## MnAu2Ga [Fm-3m], (110) slab, film 8.9 angstroms in thickness
DFT-r2SCAN results
electronic DOS in a window of about ±0.2 eV centered on the Fermi energy: 0.374 states/eV per atom
spin polarization ratio near the Fermi energy: -30.42 %
max. atomic spin moment ms: 4.479 μ_B

## RuPdP [F-43m], cobalt-on-palladium substitution, substituted fraction x = 1/8
DFT-PBEsol results
electronic DOS in a window of about ±0.4 eV centered on the Fermi energy: 0.504 states/eV per atom

## V2WSi2, (100)-oriented film, ~10 Å thick, indexed on the ordered crystal's axes, outermost V replaced by Mo
DFT-r2SCAN results
theoretical E_gap: 0.00 eV

## Sr3Fe2GaO9 [P-3m1], neutral Fe vacancy, 45-atom cell, from the pure elements
DFT-PBEsol results
defect formation energy: 6.64 eV

## CuZn8 [I4/mmm], indium-on-zinc substitution (next to 2 Cu and 10 Zn), substituted fraction x = 1/24
DFT-r2SCAN results
electronic DOS in a window of about ±0.4 eV centered on the Fermi energy: 0.304 states/eV per atom

## MnPdTe2 [R3m]
DFT-HSE06 results
max. atomic spin moment ms: 4.236 μ_B

## ordered Cs0.5Rb0.5CdP [P-3m1], antimony-on-phosphorus substitution, substituted fraction x = 1/8
SevenNet-l3i5+D3(BJ) (machine-learned potential) results
ΔE_sub: -0.03 eV

## RhPd3Te6 [R3], In substituting for Pd (site 2 of 3), 1 in 12
DFT-r2SCAN results
remark: doubtful
electronic DOS in a window of about ±0.4 eV centered on the Fermi energy: 0.482 states/eV per atom

## L21 MnCo2Si, silver-on-silicon substitution, substituted fraction x = 1/8
DFT-PBEsol results
ΔE_sub: 3.03 eV

## RbAuSe [Cmcm], lead-on-gold substitution, substituted fraction x = 1/8
HSEsol results
theoretical largest gap near EF: 1.109 eV
theoretical electronic gap between occupied and empty levels: 0.744 eV
net spin magnetisation per cell: 1 μ_B
max. atomic spin moment ms: 0.220 μ_B

## La4PtPd3 [Pmm2]
AM05 results
electronic DOS in a window of about ±0.4 eV centered on the Fermi energy: 0.766 states/eV per atom

## LuCoH3 [Cmcm], (100) slab, film 5.3 angstroms in thickness
DFT-HSE06 results
electronic DOS in a window of about ±0.2 eV centered on the Fermi energy: 0.101 states/eV per atom
max. atomic spin moment ms: 1.606 μ_B